Calculated properties

Within r2SCAN+rVV10, Ba3Sr3Sb2N2 in P63/mmc (remark: has imaginary modes) is found to have a high-frequency edge of the phonon DOS of 420 cm^-1. Ag2CuAsO4 in P1 was studied in r2SCAN, where its high-frequency edge of the phonon DOS equals 855 cm^-1, its highest zone-center longitudinal optical phonon frequency equals 855 cm^-1, its phonon band centre equals 288 cm^-1, its ΘD from the first moment of the phonon DOS equals 553 K, its largest phonon DOS gap equals 225 cm^-1 and its zero-point energy equals 53.6 meV/atom. Within r2SCAN+rVV10, BaAgSb in P63/mmc (remark: may be too low, without LO-TO splitting) is found to have a high-frequency edge of the phonon DOS of 162 cm^-1. Ba2YAg5Se6 in #12 was studied in r2SCAN+rVV10, where its high-frequency edge of the phonon DOS equals 237 cm^-1, its highest zone-center longitudinal optical phonon frequency equals 237 cm^-1, its phonon band centre equals 108 cm^-1, its ΘD from the first moment of the phonon DOS equals 206 K, its largest phonon DOS gap equals 27 cm^-1 and its zero-point energy equals 20.0 meV/atom.